At the r²SCAN level, bulk diffusion of Al in fcc Cu (remark: this method missed its lab check) shows an energy penalty for substitutional occupancy by Al relative to its most stable state there of 0.00 eV and a relative energy of the substitutional Al–vacancy pair on Cu sites, referenced to the most stable Al state there of 1.13 eV. At the ωB97M-V without VV10//ωB97X-D3(BJ) level, gaseous Hf(O)H (name: hydridooxohafnium) shows a total dipole moment of 4.67 D. At the optB88-vdW//rev-vdW-DF2 level, the reaction Sc(Me-amd)* → Sc(CH3NC(CH3)NCH2)* + H* on Sc/Si-terminated ScSi(010) (axes c < a < b) (Me-amd: N,N'-dimethylacetamidinate) (remark: the same calculation in rev-vdW-DF2 missed its lab check; the program warned about an electronic state; the barrier may be too low, as DFT didn't follow the whole path) shows an Ea from the adsorbed reactant of 1.01 eV. At the GGA-PBEsol level, Mg and Nb co-doped wurtzite GaN (8.33% and 4.17% of cation sites, respectively) (zero stress, single Ga42Mg4Nb2N48 SQS, homogeneous polarization switching via the nonpolar h-BN-like phase) (remark: not checked against measurements) shows an energy barrier to polarisation reversal, ΔEb of 368.6 meV per formula unit, a ΔE between final and initial polarization states, E_final − E_initial, with dopants kept on their original sites of 3.4 meV per formula unit and a spontaneous polarization Ps (half the switched charge along c) of 130.3 μC cm⁻². According to r²SCAN, an O atom (bonded to 2 In and 1 Zn; 3.60 Å from the defect) at an O vacancy holding one H (charge +1; as H on metal; the missing O was bonded to 1 In, 1 Ga and 2 Zn; nearest metals Zn at 1.7 Å, Zn at 1.9 Å, Ga at 2.2 Å, In at 2.5 Å and Zn at 3.1 Å) in low-density a-InGaZnO4 (ρ = 4.75 g/cm³) (remark: such values missed their lab check; a learned potential made the glass) has a ¹⁷O NMR quadrupolar coupling parameter C_Q of -5.37 MHz and a ηQ of 0.78. At the r2SCAN+rVV10 level, polar orthorhombic Hf0.5Zr0.5O2 (space group 29) with a cation-site Si fraction of 6.25% (film constrained in plane to the (001) net of the polar phase, biaxially strained by -2%, own lowest-energy orientation, alloy modeled by one Hf15Zr15Si2O64 SQS) shows a cell volume normalised by the number of cation sites of 32.53 Å3 and a mean of the two in-plane normal stresses (positive in tension) of -7.2 GPa. According to harmonic transition-state theory on RPBE//rev-vdW-DF2, the reaction W((CH3)3CN)* + O* → W(CH3C(CH2)(CH3)N)* + OH* on W(110) (remark: a bond is so stretched that an adsorbate may be little more than its pieces; a ligand is bound by another atom than usual; the barrier may be far too high, as the path may not begin at the reactant's lowest pose) has a lg(kf/s⁻¹) at 200 °C, site-normalised, unit coverages of -9.8, a lg(kf/s⁻¹) at 300 °C, site-normalised, unit coverages of -5.9 and a lg(kf/s⁻¹) at 400 °C, site-normalised, unit coverages of -3.1. At the r2SCAN+rVV10 on rescaled rev-vdW-DF2 geometries level, the Sb_Ir defect 0.8 Å beneath the Si-terminated (011) surface of IrSi (shortest axis b, longest axis c, antimony relaxes out of the lattice site) (remark: the same calculation in rev-vdW-DF2 missed its lab check on pure metals; metastable, as the impurity lies lower away from the site; reference state: a whole plane shifted sideways, so it may depend on the slab's size; reference state: metastable, as a structure with a displaced host atom lies lower) shows a solute segregation energy (zero at the corresponding site 3.5 Å deep, negative where this site is more stable) of -2.18 eV.